With DFT-r2SCAN, we obtain for Sn4STe3 [R3m] (on the lattice of Ge4STe3) a bulk modulus of 76 GPa.
With DFT-PBEsol, we obtain for SrAgAs [P-6m2] a bulk modulus of 56 GPa.
With PET-OMAD-S (machine-learned potential), we obtain for Ag7Cu [C2/m] a bulk modulus of 119 GPa.
With DFT-PBEsol, we obtain for NbCo2Pt [P4/mmm] a bulk modulus of 266 GPa.
With PET-OMAD-S (machine-learned potential), we obtain for CsYCdCl6 [P312] a bulk modulus of 13 GPa.
Calculations on Ga2AlAs2Bi [P3m1] with PET-OMAD-S (machine-learned potential) yield a bulk modulus of 53 GPa.
Calculations on Ta4Nb2C3 [P3m1] with DFT-r2SCAN yield a bulk modulus of 260 GPa.
Calculations on CoPt5 [C2/m] (pressurized to 16 GPa) with DFT-r2SCAN yield a bulk modulus of 333 GPa.